gaseous As(NMe2), name: (dimethylamido)arsenic / CCSD(T)//ωB97X-D3(BJ) (remark: not checked against measurements) / negative-ion vertical detachment energy 0.87 eV
gaseous W(PH3), name: (phosphine)tungsten / CCSD(T)//ωB97X-D3(BJ) (remark: not checked against measurements) / anion vertical detachment energy (after anion rearrangement) 1.46 eV
gaseous CH2NH2, name: aminomethyl radical / PBE0-D3(BJ)//ωB97X-D3(BJ) (remark: not checked against measurements; the ion is at best metastable) / negative-ion vertical detachment energy 0.19 eV
gaseous SnMe3(OCH2CF3), name: trimethyl(2,2,2-trifluoroethoxo)tin / ωB97M-V//ωB97X-D3(BJ) (remark: not checked against measurements; the ion is at best metastable) / negative-ion vertical detachment energy 1.83 eV
gaseous NF2Br, name: bromodifluoroamine / PBE0-D3(BJ)//ωB97X-D3(BJ) (remark: not checked against measurements; not a one-electron transition, so may not be a spectrum's first strong band) / VDE of the anionic complex of weakly interacting fragments 3.39 eV
gaseous Si2F6, name: hexafluorodisilane / r2SCAN-D4//ωB97X-D3(BJ) (remark: not checked against measurements) / negative-ion vertical detachment energy 2.39 eV
gaseous ZrI3, name: zirconium triiodide / r2SCAN-D4//ωB97X-D3(BJ) (remark: not checked against measurements; a ground state's spin is unsure; probably a little low, as the bonds to iodine come out too short) / negative-ion vertical detachment energy 1.85 eV
gaseous CdO, name: cadmium monoxide / PBE0-D3(BJ)//ωB97X-D3(BJ) (remark: not checked against measurements) / negative-ion vertical detachment energy 1.85 eV